First-principles data

monoclinic (P21/c) Hf0.5Zr0.5O2 with N on 1.56% of the anion sites and F on 1.56% of the anion sites, zero external stress, random alloy modelled by one Hf₁₆Zr₁₆O₆₂NF SQS / r2SCAN+rVV10 / effective coordination number around Hf 6.7 / average bond length of Hf 2.130 Å / effective coordination number around Zr 6.7 / average bond length of Zr 2.140 Å / effective coordination number around O 3.4 / average bond length of O 2.135 Å
8-formula-unit CaTiO₃ perovskite supercell with 6 Hf substituted for Ti, single SQS, zero stress, space group P1 / r2SCAN+rVV10 (remark: not checked against measurements) / effective number of nearest neighbors around Hf 6 / maximum Hf displacement from the ideal position 0.02 Å / average Ti bond length 1.956 Å / shortest Ti bond length 1.844 Å / effective number of nearest neighbors around Ti 5.4 / maximum Ti displacement from the ideal position 0.14 Å
substoichiometric antipolar Pbca HfO₂ missing 1.56% of its oxygen atoms, with the vacancies uncompensated, clamping: polar-phase (111) plane at +2% biaxial strain, orientation: lowest in energy for this phase, cell: Hf₃₂O₆₃ / r2SCAN+rVV10 / effective coordination number around Hf 6.7 / average bond length of Hf 2.147 Å / effective coordination number around O 3.4 / average bond length of O 2.146 Å
Hf₀.₅Zr₀.₅O₂ (T phase, P42/nmc symmetry), on a (001) polar-phase template at -3% epitaxial strain, in its own energetically favored orientation, one Hf₁₆Zr₁₆O₆₄ quasirandom configuration / r2SCAN+rVV10 / effective coordination number around Hf 6.5 / average bond length of Hf 2.123 Å / effective coordination number around Zr 6.6 / average bond length of Zr 2.136 Å / effective coordination number around O 3.3 / average bond length of O 2.129 Å
monoclinic HfO₂ (P21/c), coherent with the (001) plane of the polar phase at 0% biaxial strain, in its own most stable orientation / r2SCAN+rVV10 / effective coordination number around Hf 6.7 / average bond length of Hf 2.125 Å / effective coordination number around O 3.4 / average bond length of O 2.126 Å
O-deficient, N-doped monoclinic Hf₀.₅Zr₀.₅O₂ (P21/c), 6.25% of anion sites holding N and 3.12% of O sites empty for charge neutrality, zero external stress, random alloy modelled by one Hf₁₆Zr₁₆O₅₈N₄ SQS / r2SCAN+rVV10 / effective coordination number around Hf 6.6 / average bond length of Hf 2.131 Å / effective coordination number around Zr 6.5 / average bond length of Zr 2.137 Å / effective coordination number around O 3.4 / average bond length of O 2.134 Å
4-formula-unit SrTiO₃ perovskite supercell with 1 Hf substituted for Ti, epitaxial (001) film, 0% in-plane biaxial strain, P1 symmetry / r2SCAN+rVV10 (remark: not checked against measurements; for one orientation of the dopants) / effective number of nearest neighbors around Hf 6 / maximum Hf displacement from the ideal position 0.03 Å / average Ti bond length 1.950 Å / shortest Ti bond length 1.862 Å / effective number of nearest neighbors around Ti 5.7 / maximum Ti displacement from the ideal position 0.13 Å
antipolar orthorhombic (Pbca) HfO2 with N on 9.38% of the anion sites and compensating vacancies on 4.69% of the O sites, stress-free, Hf32O55N6 cell / r2SCAN+rVV10 / effective coordination number around Hf 6.6 / average bond length of Hf 2.137 Å / effective coordination number around O 3.5 / average bond length of O 2.133 Å / effective coordination number around N 3.8 / average bond length of N 2.168 Å
monoclinic (P21/c) Hf0.75Zr0.25O2 with uncompensated vacancies on 4.69% of the O sites, stress-free, one quasi-random Hf24Zr8O61 cell / r2SCAN+rVV10 / effective coordination number around Hf 6.6 / average bond length of Hf 2.126 Å / effective coordination number around Zr 5.8 / average bond length of Zr 2.130 Å / effective coordination number around O 3.4 / average bond length of O 2.128 Å
tetragonal (P42/nmc) Hf0.5Zr0.5O2 with Se on 3.12% of the anion sites, zero external stress, random alloy modelled by one Hf₁₆Zr₁₆O₆₂Se₂ SQS / r2SCAN+rVV10 (remark: the tetragonal cell is distorted, and is tetragonal only on average) / effective coordination number around Hf 6.2 / average bond length of Hf 2.120 Å / effective coordination number around Zr 6.3 / average bond length of Zr 2.153 Å / effective coordination number around O 3.2 / average bond length of O 2.136 Å
perovskite modification of CaHfO₃, coherently strained (001) film, biaxial ε∥ = +1%, P21/m symmetry / r2SCAN+rVV10 (remark: not checked against measurements) / effective number of nearest neighbors around Hf 6 / maximum Hf displacement from the ideal position 0.00 Å / maximum O displacement from the ideal position 0.61 Å
ZB AlN containing hafnium dopants on 12.5% of cation sites and compensating cation vacancies at a site fraction of 4.17%, zero external stress, random alloy modelled by one Al₄₀Hf₆N₄₈ SQS / r2SCAN+rVV10 / effective coordination number around Hf 4.0 / average bond length of Hf 2.061 Å / effective coordination number around Al 4.0 / average bond length of Al 1.894 Å / effective coordination number around N 3.7 / average bond length of N 1.906 Å
o-HfO₂ (Pca2₁, polar) with 6.25% of O sites vacant and uncompensated, Hf₃₂O₆₀ cell at its equilibrium lattice parameters / r2SCAN+rVV10 / effective coordination number around Hf 6.3 / average bond length of Hf 2.125 Å / effective coordination number around O 3.4 / average bond length of O 2.125 Å
polar orthorhombic (Pca21) Hf0.5Zr0.5O2 with N on 3.12% of the anion sites and compensating vacancies on 1.56% of the O sites, (001) film at +2% biaxial strain, one quasi-random Hf16Zr16O61N2 cell / r2SCAN+rVV10 / effective coordination number around Hf 6.6 / average bond length of Hf 2.146 Å / effective coordination number around Zr 6.5 / average bond length of Zr 2.156 Å / effective coordination number around O 3.4 / average bond length of O 2.151 Å
defective monoclinic Hf₀.₂₅Zr₀.₇₅O₂ (P21/c) containing non-charge-compensated O vacancies, 6.25% of O sites, zero external stress, random alloy modelled by one Zr₂₄Hf₈O₆₀ SQS / r2SCAN+rVV10 / effective coordination number around Hf 6.8 / average bond length of Hf 2.129 Å / effective coordination number around Zr 6.2 / average bond length of Zr 2.136 Å / effective coordination number around O 3.4 / average bond length of O 2.135 Å
polar orthorhombic (Pca21) Hf0.5Zr0.5O2 with uncompensated vacancies on 3.12% of the O sites, (001) film at 0% biaxial strain, one quasi-random Hf16Zr16O62 cell / r2SCAN+rVV10 / effective coordination number around Hf 6.7 / average bond length of Hf 2.132 Å / effective coordination number around Zr 6.4 / average bond length of Zr 2.140 Å / effective coordination number around O 3.4 / average bond length of O 2.135 Å
o-HfO₂ (Pca2₁, polar) with 3.12% of O sites vacant and uncompensated, (001) film under -2% biaxial epitaxial strain, Hf₃₂O₆₂ cell / r2SCAN+rVV10 / effective coordination number around Hf 6.6 / average bond length of Hf 2.112 Å / effective coordination number around O 3.4 / average bond length of O 2.111 Å
antipolar orthorhombic Pbca Hf₀.₇₅Zr₀.₂₅O₂, zero external stress, random alloy modelled by one Hf₂₄Zr₈O₆₄ SQS / r2SCAN+rVV10 / effective coordination number around Hf 6.9 / average bond length of Hf 2.135 Å / effective coordination number around Zr 6.8 / average bond length of Zr 2.147 Å / effective coordination number around O 3.5 / average bond length of O 2.136 Å
polar orthorhombic (Pca21) HfO2 with Se on 6.25% of the anion sites, stress-free, Hf32O60Se4 cell / r2SCAN+rVV10 / effective coordination number around Hf 6.4 / average bond length of Hf 2.142 Å / effective coordination number around O 3.4 / average bond length of O 2.138 Å / effective coordination number around Se 3.9 / average bond length of Se 2.656 Å
layered Ruddlesden-Popper perovskite Ba₄Hf₃O₁₀, I4/mmm phase, no external stress / r2SCAN+rVV10 (remark: not checked against measurements) / effective number of nearest neighbors around Hf 6 / maximum Hf displacement from the ideal position 0.03 Å / maximum O displacement from the ideal position 0.03 Å
polar Pca2₁ phase of HfO₂ doped with N on 6.25% of anion sites and compensated by vacancies on 3.12% of O sites, Hf₃₂O₅₈N₄ cell at its equilibrium lattice parameters / r2SCAN+rVV10 / effective coordination number around Hf 6.6 / average bond length of Hf 2.132 Å / effective coordination number around O 3.4 / average bond length of O 2.130 Å / effective coordination number around N 3.7 / average bond length of N 2.159 Å
tetragonal (P42/nmc) Hf₀.₅Zr₀.₅O₂ with uncompensated O vacancies on 1.56% of the O sites, on a (001) polar-phase template at -2% epitaxial strain, in its own energetically favored orientation, one Hf₁₆Zr₁₆O₆₃ quasirandom configuration / r2SCAN+rVV10 / effective coordination number around Hf 6.5 / average bond length of Hf 2.133 Å / effective coordination number around Zr 6.5 / average bond length of Zr 2.148 Å / effective coordination number around O 3.3 / average bond length of O 2.140 Å
perovskite SrHfO3, (110) film at +2% biaxial strain, space group Pnma / r2SCAN+rVV10 (remark: not checked against measurements) / effective number of nearest neighbors around Hf 6 / maximum Hf displacement from the ideal position 0.00 Å / maximum O displacement from the ideal position 0.42 Å
Hf-doped anatase TiO₂ (1 Hf replacing Ti per 8 f.u.), coherently strained (101) film, biaxial ε∥ = 0%, P4̄2m symmetry / r2SCAN+rVV10 (remark: not checked against measurements) / effective number of nearest neighbors around Hf 5.9 / maximum Hf displacement from the ideal position 0.00 Å / maximum O displacement from the ideal position 0.11 Å
Ruddlesden-Popper Sr4Hf3O10, stress-free, space group P21/c / r2SCAN+rVV10 (remark: not checked against measurements; the Ruddlesden-Popper cell can't hold tilts that may lower it) / effective number of nearest neighbors around Hf 6 / maximum Hf displacement from the ideal position 0.09 Å / maximum O displacement from the ideal position 0.40 Å
perovskite modification of PbHfO₃, R3c phase, no external stress / r2SCAN+rVV10 (remark: not checked against measurements) / effective number of nearest neighbors around Hf 5.9 / maximum Hf displacement from the ideal position 0.17 Å / maximum O displacement from the ideal position 0.27 Å
perovskite SrHfO3 with 1 Nb for Hf and 1 N for O in 8 formula units, lowest arrangement found, stress-free, space group P1 / r2SCAN+rVV10 (remark: not checked against measurements) / effective number of nearest neighbors around Hf 6 / maximum Hf displacement from the ideal position 0.05 Å / average Nb bond length 2.004 Å / shortest Nb bond length 1.849 Å / effective number of nearest neighbors around Nb 5.5 / maximum Nb displacement from the ideal position 0.15 Å
rock salt Al0.67Sc0.33N with Mg on 8.33% of the cation sites and Hf on 8.33% of the cation sites, stress-free, one quasi-random Al24Sc16Hf4Mg4N48 cell / r2SCAN+rVV10 / effective coordination number around Hf 5.9 / average bond length of Hf 2.161 Å / effective coordination number around N 5.7 / average bond length of N 2.127 Å